the gas-phase dissociative electron attachment e⁻ + AlH2(NHMe) → AlH2⁻ + NHMe by ωB97M-V//ωB97X-D3(BJ) (remark: not checked against measurements) → thermochemical threshold energy at 0 K 3.28 eV
alpha-Al2O3, carbon at the aluminum position paired with an aluminum vacancy defect, charge 0, spin 1, about C1 symmetry, nucleus: O with 3 Al at 1.87 to 1.99 Å, with the most spin by hybrid DFT (HSE06) (remark: the ground state is unsure) → principal ¹⁷O hyperfine value (smallest in size) 34.7 MHz, principal ¹⁷O hyperfine value (middle in size) 34.8 MHz, principal ¹⁷O hyperfine value (largest in size) -148 MHz, core-polarization part of the isotropic ¹⁷O hyperfine coupling 51.3 MHz
β-Sn STGB with boundary plane (111) and tilt axis [1-10] by RPBE (remark: not checked against measurements) → work of separation 0.52 J/m²
Ru2Al3 (I4/mmm), Os2Al3-type structure, in tension along [001], other stresses relaxed by DFT-PBEsol → true tensile stress (at 15% tensile strain) 15.6 GPa, true tensile stress (at 17.5% tensile strain) 15.8 GPa, true tensile stress (at 20% tensile strain) 15.5 GPa, true tensile stress (at 22.5% tensile strain) 14.7 GPa
elementary step CH3CCH* → CH3CC* + H* on β-Mo2N(001) (Mo/N termination) by harmonic transition-state theory on r²SCAN+rVV10//rev-vdW-DF2 (remark: the same calculation in rev-vdW-DF2 missed its lab check on barriers) → log10 of the forward rate constant in s⁻¹ (200 °C) 9.5, log10 of the forward rate constant in s⁻¹ (300 °C) 10.3, log10 of the forward rate constant in s⁻¹ (400 °C) 10.8, log10 of the backward rate constant in s⁻¹ (300 °C, per site at unit coverages) 8.3, log10 of the reaction probability per collision from the gas (300 °C) 0.0
clean ruthenium (0001) surface, reaction [C4H11O3P]* + Ru(PhEt)(Et-chd) → [C4H11O3P]Ru(PhEt)* + Et-chd (Ru(PhEt)(Et-chd) = (1-ethyl-1,4-cyclohexadiene)(ethylbenzene)ruthenium) at a full inhibitor layer of butylphosphonic acid (bound by BuPO3H2 → PC4H10O3* + ½ H2; 5.7 per nm²), less one molecule per cell,, 1.57 nm² surface unit cell, gas-phase pressure of 10 Pa by transition-state theory on optB88-vdW//r²SCAN+rVV10 (remark: not checked against measurements; from a constrained structure, not a true saddle; the reference layer relaxed to a lower form; with estimated vibrations) → Arrhenius activation energy of the reaction from the adsorbed state (250 °C) 4.51 eV, log10 of the rate constant of the reaction from the adsorbed state in s⁻¹ (250 °C) -28.4, log10 of the reaction probability per collision (250 °C) -38.9
a 3-layer stack of WSe2 in AbA CaC AbA stacking, sites lettered from the bottom, anions in capitals by optB86b-vdW (remark: not checked against measurements) → mean electrostatic potential at layer 2's atoms minus layer 1's (from the bottom) 57.2 mV, mean electrostatic potential at layer 3's atoms minus layer 2's (from the bottom) -57.2 mV
the reaction cyclo[C(CCH3)CCHCHCH]* → cyclo[C(CCH2)CCHCHCH]* + H* on Ni/Si-terminated NiSi(111) by r²SCAN+rVV10//rev-vdW-DF2 (remark: not checked against measurements) → reaction energy (each species adsorbed separately) -0.43 eV
an extra Ba atom in organosilicate glass (SiCOH) with one methyl group to each Si, charge 0, mean over cells' lowest sites by PBEsol on r²SCAN geometries (remark: not checked against measurements; the glass is a bond-switching model) → solution energy (against bulk Ba) 0.10 eV, solution energy (against a free Ba atom) -2.02 eV
non-crystalline In-Ga oxide of metal composition In:Ga = 1:5, Ga atom (neighbours O at 1.87, 1.87 and 1.89 Å; nearest metal Ga at 3.19 Å; 1.9 Å from the defect) with the most spin in its sphere at an O vacancy (charge +1; the missing O was bonded to 1 In and 3 Ga; nearest metals Ga at 1.9 Å, Ga at 2.2 Å, Ga at 2.3 Å, In at 2.5 Å and Ga at 3.4 Å) by LAK on r²SCAN geometries (remark: not checked against measurements; a learned potential made the glass; the isotropic part lacks core polarization; this form is never the stable one in HSE06) → isotropic ⁶⁹Ga hyperfine coupling 2244 MHz, principal ⁶⁹Ga hyperfine value (smallest in size) 2182 MHz, principal ⁶⁹Ga hyperfine value (middle in size) 2184 MHz, principal ⁶⁹Ga hyperfine value (largest in size) 2365 MHz
isolated Mo atom dissolved in a-SiOₓ of composition x = 1.5, mean over the most stable site of each cell by DFT (r2SCAN) (remark: not checked against measurements; the glass is a bond-switching model) → transition level above valence band (+1/0) 0.49 eV
wurtzite AlN, zinc at the aluminum position, defect charge of -1 by DFT (r2SCAN) → Bader charge of N (mean over 4 atoms 2.0 Å from the defect's centre) -2.26 e, Bader charge of Al (mean over 12 atoms 3.1 Å from the defect's centre) 2.41 e, Bader charge of N (one atom 3.1 Å from the defect's centre) -2.41 e
4H-SiC, tungsten interstitial defect by r²SCAN with HSE06 band edges (remark: a lower state may be missing) → zero phonon line (electron capture at charge +2) 1.77 eV, relaxation energy (electron capture at charge +2) 0.44 eV, mean phonon energy (electron capture at charge +2) 70 meV, classical barrier to nonradiative capture (electron capture at charge +2) 1.01 eV, emission width at 300 K (electron capture at charge +2) 0.44 eV
nitrogen-doped 4H-SiC (P6_3mc) with [N_Si] = 7.6×10²⁰ cm⁻³ (1.56% of that sublattice), neutral impurity under periodic boundary conditions, cubic-like (k) site surrounded by 4 C, site-symmetry group m (Cs), cell held at the undoped r2SCAN lattice, without spin-orbit coupling by TASK on r²SCAN geometries (remark: not checked against measurements; another form is close in energy, and other methods may prefer it) → calculated mean energy of the lowest minority-spin impurity band in the gap (above the valence band edge) 0.21 eV, calculated bottom of the lowest minority-spin impurity band in the gap (above the valence band edge) 0.06 eV, calculated top of the lowest minority-spin impurity band in the gap (above the valence band edge) 0.40 eV, filling of the lowest minority-spin impurity band in the gap 100 %, share on N of the lowest minority-spin impurity band in the gap 18 %, share on N's neighbors of the lowest minority-spin impurity band in the gap 26 %
methylated a-SiO2 representing SiOCH, with surface densities of 2.8 nm⁻² for Si-CH3 and 1.4 nm⁻² for OH, reaction O-H* + Ru(EtCp)(dmpd) → O-Ru(EtCp)* + Hdmpd (Ru(EtCp)(dmpd) = (2,4-dimethylpentadienyl)(ethylcyclopentadienyl)ruthenium) at a full inhibitor layer of bis(dimethylamino)dimethylsilane (bound by SiMe2(NMe2)2 + H* → SiC4H12N* + C2H7N; 0.7 per nm²), 1.45 nm² surface unit cell, gas-phase pressure of 10 Pa by transition-state theory on HSE06-D3(BJ)//r²SCAN+rVV10 (remark: not checked against measurements; from a constrained structure, not a true saddle; one patch of a glass that a learned potential made; the slab may have a lower form; the top may be a constrained point on the way into the layer; with estimated vibrations) → log10 of the net rate per site in s⁻¹, ignoring competing reactions (150 °C) -16.5, log10 of the net rate per site in s⁻¹, ignoring competing reactions (250 °C) -13.1, log10 of the net rate per site in s⁻¹, ignoring competing reactions (350 °C) -11.1
bixbyite In2O3 (Ia-3), Y on In's site, charge 0, on the In site with 6 O at 2.13 to 2.23 Å, atom: In with 6 O at 2.13 to 2.23 Å, 5.1 Å from the defect by PBEsol ΔSCF on r²SCAN geometries (remark: such values missed their lab check, which had only other elements) → core-level In 3d binding-energy shift (relative to the same site in the perfect crystal) -0.03 eV, core-level In 3d binding-energy shift (relative to the mean over In's sites in the perfect crystal) -0.02 eV